When a parallel bilayer of MoS2 in AbA BcB stacking (at +1% biaxial strain, sites lettered from the bottom, anions in capitals) is calculated with rev-vdW-DF2 (remark: not checked against measurements; sensitive to the choice of valence shells), the interlayer distance between facing atomic planes is 3.003 Å.